Computed values

Task: estimate the DD-r²SCAN result for Zr replacing Hf adjacent to an interstitial H atom in monoclinic hafnium dioxide (No. 14) (total magnetic moment 1 μB for q = 0 and 0 μB for q = -1, metastable configuration at q = 0) (remark: one charge is never the lowest (negative U); such barriers missed their lab check, and real ones can be far lower).
Answer: classical electron capture barrier at charge 0 from the configuration coordinate diagram 0.36 eV and electron capture barrier from Marcus theory (initial charge state 0) 0.31 eV